First-principles data

## hexagonal Mn6IrCo [#187]
r2SCAN meta-GGA results
N(E) within ~0.4 eV of EF: 1.058 states/eV per atom

## orthorhombic tin(II) sulfide [#38], N incorporated on the S sublattice (4-fold site), sublattice concentration 1/12
HSE06 hybrid DFT results
N(E) within ~0.4 eV of EF: 0.134 states/eV per atom

## tetragonal ScZrS [#129], Sb incorporated on the Sc sublattice, sublattice concentration 1/8
r2SCAN+SOC results
N(E) within ~0.4 eV of EF: 0.625 states/eV per atom

## cubic CoSe2 [Pa-3]
SCAN results
N(E) within ~0.4 eV of EF: 0.745 states/eV per atom

## orthorhombic Zr6AlGaSe2 [#38]
HSE06 hybrid DFT results
N(E) within ~0.4 eV of EF: 0.445 states/eV per atom
mixing energy relative to Zr3AlSe and Zr3GaSe in the Cmcm structure: 0.244 meV per atom

## InCoSb [F-43m]
r2SCAN meta-GGA results
N(E) within ~0.4 eV of EF: 0.675 states/eV per atom

## orthorhombic Ti6AuGa5 [#71]
HISS results
N(E) within ~0.4 eV of EF: 0.515 states/eV per atom

## C15 TiCo2 [#227]
MS1 results
N(E) within ~0.4 eV of EF: 1.276 states/eV per atom